Crystal  Space group  Case  experimental value  Functional  Remark  Result
tetragonal ZnPtSeTe  No. 123  under uniaxial strain of +1.2% in the [110] direction  -  r2SCAN  -  density of states within about 0.2 eV of the Fermi level 0.284 states/eV per atom; mean Fermi velocity 11.02 10⁵ m/s; energy relative to the unstrained cell 1.623 meV/atom; uniaxial stress, positive in tension 2.042 GPa
zincblende MnSe  No. 216  -  -  r2SCAN  not the ground state; without LO-TO splitting  highest zone-center phonon 208 cm⁻¹
wurtzite GaAs  P63mc  -  GaAs (F-43m): microindentation hardness 721 kgf/mm², or 7.07 GPa, transverse speed of sound 3.35 km/s (300 K); GaAs (cubic, F-43m): longitudinal speed of sound 5.2 km/s; GaAs (sphalerite, F-43m): Poisson's ratio 0.29  r2SCAN  -  elastic constant C33 164.9 GPa; elastic constant C44 38.55 GPa; Poisson's ratio (Hill average) 0.232; Vickers hardness (empirical estimate) 7.120 GPa; longitudinal speed of sound in a polycrystal 5.057 km/s; transverse speed of sound in a polycrystal 2.989 km/s
trigonal AlGaIn2Sb4  No. 156  -  -  PBEsol  -  lowest optical phonon at the zone centre (negative if imaginary) 27.60 cm⁻¹
hexagonal GaN  -  biaxial ε∥ = +2%, (0001) plane  -  SevenNet-l3i5 (machine-learned potential)  -  energy relative to the unstrained cell 11.20 meV/atom; mean in-plane stress, positive in tension 7.387 GPa
Fe2PtNi2  R-3m  -  -  PBEsol  -  density 11.74 g/cm³; mean distance to the nearest neighbour 2.480 Å; lattice constant a 2.592 Å; lattice constant c 30.93 Å; mean distance from the Pt site to its 12 nearest neighbours 2.634 Å
InSe  Pnnm  started as P21/c  InSe (phase not stated): formation enthalpy -28 kcal/mol (298 K)  PBEsol  -  formation energy -0.46 eV per atom
cubic Ag3NaI4  No. 215  biaxial ε∥ = -1.5%, (001) plane  -  PBEsol  -  volume 35.7 Å³ per atom
monoclinic W5Nb2  No. 12  +2% strain along [100], no Poisson relaxation  -  PBE  -  density of states within about 0.2 eV of the Fermi level 0.433 states/eV per atom
tetragonal SnMn6GeC2  No. 123  under biaxial strain of -4.5% in the (001) plane, other dimensions fixed  -  PBEsol  -  mean distance to the nearest neighbour 1.980 Å; shortest distance from Mn to its first shell of neighbours 1.814 Å; longest distance from Mn to its first shell of neighbours 1.904 Å
AuAg2Sn3  Fmm2  -3% uniaxial strain along [100], other dimensions held  -  PBE+D3(BJ)  -  density of states within about 0.2 eV of the Fermi level 0.339 states/eV per atom; energy relative to the unstrained cell 8.324 meV/atom; uniaxial stress, positive in tension -4.282 GPa
monoclinic NiPdPt2Si4  No. 6  biaxial ε∥ = +1%, (001) plane  -  PET-OMat-S (machine-learned potential)  -  energy relative to the unstrained cell 2.028 meV/atom; mean in-plane stress, positive in tension 2.282 GPa
orthorhombic CuBaF4  No. 36  -  -  PBE+U  -  largest spin moment on one atom 0.835 μB
Al4GaN5  R-3m  -  -  PBEsol  -  hole mass (harmonic mean over directions) 0.939 m_e
Sr2RuNbO6  I4/m  +1.5% biaxial strain in the (001) plane  -  PBEsol+D3(BJ)-ATM  -  volume 12.4 Å³ per atom
rhombohedral TiBiO3  No. 160  -  -  MACE-MPA-0 (machine-learned potential)  -  elastic constant C44 45.34 GPa; Poisson's ratio (Hill average) 0.308; longitudinal speed of sound in a polycrystal 4.700 km/s; transverse speed of sound in a polycrystal 2.474 km/s; elastic Debye temperature 349.2 K
Fe2Co2PtNi  Amm2  -  -  revPBE  -  calculated band gap 0.00 eV
rhombohedral Hf3SrO6  No. 155  -  -  revPBE  doubtful: the gap is so narrow that the bands may be crossed or inverted  calculated smallest direct gap 0.204 eV
rocksalt ZrN  No. 225  -  -  SevenNet-0 (machine-learned potential)  without LO-TO splitting  highest zone-center phonon 334 cm⁻¹
monoclinic ordered CdTe0.5Se0.5  No. 8  under uniaxial strain of -1.5% in the [010] direction  -  bond-order (force field)  -  volume 30.5 Å³ per atom
HfTa2C3  P21/m  -  -  LAK  doubtful: it includes the strain energy of another functional's geometry  energy relative to the P2/m order -10.85 meV/atom
monoclinic GaB4N3As2  No. 8  -  -  r2SCAN+D3(BJ)  -  volume 13.5 Å³ per atom
orthorhombic ordered W0.75Mo0.25Se2  No. 25  biaxial ε∥ = +3%, (010) plane  -  PBE+D3(BJ)  -  volume 20.8 Å³ per atom
orthorhombic VScGe4  No. 22  biaxial ε∥ = +0.5%, (010) plane  -  PBE  -  longest distance from V to its first shell of neighbours 2.947 Å; strain normal to the (010) plane -0.165 %
orthorhombic Zr2PbBaO6  No. 38  biaxial ε∥ = -3%, (100) plane  -  PET-OMAD-S+D3(BJ) (machine-learned potential)  -  volume 13.6 Å³ per atom
hexagonal GaGe  No. 194  in the SnGe lattice  -  PBE  -  mean distance to the nearest neighbour 2.930 Å; mean distance from the Ga site to its 6 nearest neighbours 2.930 Å
trigonal YLaO3  No. 156  -  -  PBE  -  formation energy -3.47 eV per atom
fcc Ag  -  -  shear modulus 30 GPa (polycrystal, annealed, commercial purity), Young's modulus 75 GPa (fcc), C11 124 GPa (single crystal, 300 K), C12 93.7 GPa (single crystal, 298 K)  r2SCAN  -  density of states within about 0.2 eV of the Fermi level 0.258 states/eV per atom; mean Fermi velocity 14.69 10⁵ m/s; shear modulus (Hill average) 29.77 GPa; Young's modulus (Hill average) 81.58 GPa; elastic constant C11 125.7 GPa; elastic constant C12 94.05 GPa
Mg4ZnS5  C2/m  -  -  PBEsol  -  electron effective mass 0.34 electron masses
In2ClBr  -  sheet, +3% biaxial strain in its plane  -  r2SCAN  -  mean distance to the nearest neighbour 2.836 Å; height between the outermost atoms 3.391 Å; shortest distance from Cl to its first shell of neighbours 2.789 Å; longest distance from Cl to its first shell of neighbours 3.304 Å
Sc3GaN4  Pm-3m  -  -  PBE  -  formation energy -1.39 eV per atom
Y2In5N7  R-3m  -  -  PBEsol  -  electron effective mass 0.12 electron masses